First-principles data

With r2SCAN, we obtain for the neutral point defect v_S in ZnBe2S3 (Fdd2) (S-rich) a formation energy of 3.96 eV.
Calculations on the neutral point defect v_K in K4(CO3)2·3H2O (C2/c) (K-rich) with r2SCAN yield a formation energy of 4.46 eV.
Calculations on a neutral N vacancy in Ba4ZrN4 (P-1) (N-rich) with r2SCAN yield a formation energy of 2.48 eV.
Calculations on a neutral Ag vacancy in Ag2CdSnTe2Se2 (Fmm2) (Ag-rich) with r2SCAN+rVV10 yield a formation energy of 0.36 eV.
Calculations on the neutral point defect v_N in anti-bixbyite trimagnesium dinitride (N-rich) with r2SCAN yield a formation energy of 3.87 eV.
With r2SCAN, we obtain for the neutral point defect v_Ga in Sc2GaP (Cmcm) (Ga-rich) a formation energy of 2.07 eV.
Calculations on the neutral point defect v_O in Tl3BO3 (thallium(I) orthoborate) (P63/m) (O-rich) with r2SCAN+rVV10 yield a formation energy of 5.00 eV.
Calculations on the neutral point defect v_Bi in BiSb3 (R-3m) (Bi-rich) with r2SCAN+rVV10 yield a formation energy of 1.28 eV.